Calculated properties

Calculations on hexagonal Na₂MgSn (space group P6₃/mmc, No. 194) with r2SCAN+rVV10 yield a total magnetic moment per atom of 0.00 μB/atom. Calculations on monoclinic K₃Cu₃MnF₁₂ (space group C2/c, No. 15) with hybrid DFT (HSE06) yield a total magnetic moment per atom of 0.00 μB/atom. Calculations on monoclinic Ba₃(O₂)F₄ (space group C2/m, No. 12) with r2SCAN+rVV10 yield a total magnetic moment per atom of 0.00 μB/atom. With DFT (r2SCAN), we obtain for orthorhombic Li₂O₃(O₂) (space group Pmn2₁, No. 31) (remark: the magnetic order is undecided) a total magnetic moment per atom of 0.00 μB/atom. With r2SCAN+U, we obtain for lepidocrocite (FeO2H) (space group Cmcm) a total magnetic moment per atom of 0.00 μB/atom. With DFT (r2SCAN), we obtain for trigonal Mn₂H₃ (space group P3̄m1, No. 164) a total magnetic moment per atom of 0.00 μB/atom. Calculations on tetragonal LiRhTl₂ (space group P4/mmm, No. 123) with DFT (r2SCAN) (remark: the magnetic order is undecided) yield a total magnetic moment per atom of 0.07 μB/atom. Calculations on orthorhombic GaI (space group Pnma, No. 62) with r2SCAN+rVV10 yield a total magnetic moment per atom of 0.00 μB/atom.